Calculated properties

Formula & System & Method & Remark & Change on doping in the vacuum-level step (polarization's positive face minus polarization's negative face) [eV] \\
\hline
free-standing (111) slab of polar orthorhombic (Pca21) ZrO$_2$ with 6 cation layers & polar axis ∥ c, per 1×2 cell of 92 Å²: 2 OH⁻ on the positive face, 2 H⁺ on the negative face, 2 Al-for-Zr substitutions, 1 O vacancy, with Al in the surface cation layer at the negative end of the polarization & PBEsol on r2SCAN+rVV10 geometries & not checked against measurements; includes a lasting rearrangement of the host; sensitive to the arrangement of H & -0.13 \\
free-standing (111) slab of polar orthorhombic (Pca21) ZrO$_2$ with 6 cation layers & polar axis c, 1 OH⁻ on the positive face and 1 H⁺ on the negative face, with 2 Y for Zr and 1 O vacancy per 46 Å² cell, dopants in the outermost cation layer at the negative face & r2SCAN on r2SCAN+rVV10 geometries & not checked against measurements; includes a lasting rearrangement of the host; sensitive to the arrangement of H & 0.71 \\
free-standing (111) slab of polar orthorhombic (Pca21) Hf$_{0.5}$Zr$_{0.5}$O$_2$ with 6 cation layers & polar axis c, Hf and Zr in alternate planes, with 1 × (OH⁻ added on the positive face and H⁺ added on the negative face), doped with 1 Ge for Hf per 45 Å² cell, dopants in the middle layers & r2SCAN+rVV10 & not checked against measurements; sensitive to the arrangement of H; its sign can depend on which middle layer the dopants took & 0.27 \\
free-standing (111) slab of polar orthorhombic (Pca21) HfO$_2$ with 6 cation layers & c-polar, 1×2 cell, 2 OH⁻ on the +P face and 2 H⁺ on the −P face, 1 Si-for-Hf per 90 Å² cell, dopants placed mid-slab & r2SCAN on r2SCAN+rVV10 geometries & not checked against measurements; sensitive to the arrangement of H; its sign can depend on which middle layer the dopants took & -0.11 \\